Calculated properties

Crystal  Space group  System  Method  Result
AlB2-type ScB2  -  gallium incorporated on the scandium sublattice, 5.56% Ga  DFT-LDA  average DOS within approximately ±0.4 eV of the Fermi level 0.288 states/eV per atom
Al3Ir  P63/mmc  lead incorporated on the aluminum sublattice (3-fold site), 4.17% Pb  r2SCAN meta-GGA  average DOS within approximately ±0.4 eV of the Fermi level 0.157 states/eV per atom
Pt3SnZrSe10  P3m1  neutral selenium vacancy (site 5 of 10), 45-atom cell  r2SCAN+D3(BJ)  average DOS within approximately ±0.4 eV of the Fermi level 0.147 states/eV per atom
CuAg2Mg4  R-3m  -  r2SCAN meta-GGA  average DOS within approximately ±0.4 eV of the Fermi level 0.311 states/eV per atom
PbNbO3  Pm-3m  neutral Nb vacancy, 40-atom cell  DFT (PBEsol)  average DOS within approximately ±0.4 eV of the Fermi level 0.256 states/eV per atom
CuIr2Sr2Si3  Amm2  neutral copper-on-silicon antisite (next to 4 Ir and 1 Si), 32-atom cell  HSE06 hybrid DFT  average DOS within approximately ±0.4 eV of the Fermi level 0.304 states/eV per atom
Zr5Ge3N  P63/mcm  neutral Zr-on-Ge antisite, 36-atom cell  DFT-LDA  average DOS within approximately ±0.4 eV of the Fermi level 0.511 states/eV per atom
PdSr2  Pnma  -  r2SCAN+SOC  average DOS within approximately ±0.4 eV of the Fermi level 0.526 states/eV per atom
Hf2TaNbC4  R-3m  neutral Nb vacancy, 32-atom cell  DFT (PBEsol)  average DOS within approximately ±0.4 eV of the Fermi level 0.272 states/eV per atom
ZnCu2Sr2  C2/m  lithium incorporated on the copper sublattice, 1 in 14  SOGGA  average DOS within approximately ±0.4 eV of the Fermi level 0.558 states/eV per atom
D019 MoCo3  P63/mmc  W substituting for Mo, 25% W  r2SCAN meta-GGA  average DOS within approximately ±0.4 eV of the Fermi level 0.684 states/eV per atom; electron spin polarization in an energy window around EF 0.73 %; cell spin magnetic moment 7.528 Bohr magnetons; largest local spin magnetic moment μ_spin 0.833 Bohr magnetons
ScCuSnSe2Te  Cmcm  In substituting for Sn, 1 in 6  HSE06 hybrid DFT  average DOS within approximately ±0.4 eV of the Fermi level 0.136 states/eV per atom
RuOs4CrV6  Imm2  -  HSE06 hybrid DFT  average DOS within approximately ±0.4 eV of the Fermi level 0.800 states/eV per atom; mixing enthalpy with respect to Immm V6CrRu5 and Immm V6CrOs5 -5.931 meV/atom
RhMo3Nb4  Pmmm  -  rev-vdW-DF2  average DOS within approximately ±0.4 eV of the Fermi level 0.688 states/eV per atom
MnMgP  P4/nmm  lead incorporated on the magnesium sublattice, 1 in 8  HSE06 hybrid DFT  average DOS within approximately ±0.4 eV of the Fermi level 0.190 states/eV per atom; electron spin polarization in an energy window around EF -91.59 %; cell spin magnetic moment 32 Bohr magnetons; largest local spin magnetic moment μ_spin 4.016 Bohr magnetons
Al9NbTi2  I4/mmm  -  r2SCAN meta-GGA  average DOS within approximately ±0.4 eV of the Fermi level 0.334 states/eV per atom